C2CeNaO6 (space group Pmc21)
functional: r²SCAN+U
depth of the opposite-spin VBM below the overall VBM: 1.84 eV
spin splitting between the conduction band edges: 0.86 eV